Computed values

Crystal, Space group, Functional, Result
CaHg3Cd3O6(OH)Cl, "Cm, no. 8", r2SCAN+rVV10, B_0 37 GPa
YScO3, "R-3, no. 148", r2SCAN, heat of formation -3.81 eV per atom
CsYTe4(113) surface, "P4/nmm, no. 129", r2SCAN+rVV10, surface energy per unit area 0.35 J/m^2
Mn2RuAg, "I4/mmm, no. 139", r2SCAN, B_0 137 GPa
MgFeGe2(110) surface, "Pbam, no. 55", r2SCAN, WF 4.03 eV
YF3, "P-3c1, no. 165", r2SCAN+rVV10, elongation of the Wulff polyhedron 1; flatness of the minimum-surface-energy crystal shape 1.05; dominant facet family's share of the equilibrium crystal shape (ECS) area 41 %; Wulff-averaged surface energy 0.89 J/m^2; ΔE_f (5 nm particle) -4.439 eV per atom; sphericity of the Wulff shape 0.92
KCu5S3, "Cmcm, no. 63", HSE06, calculated band gap 0.98 eV
Ag2SiTe3, Cc, r2SCAN, theoretical density 5.71 g/cm3; signed distance to the hull of all other phases (positive above) 11 meV atom⁻¹; cohesive energy 2.97 eV per atom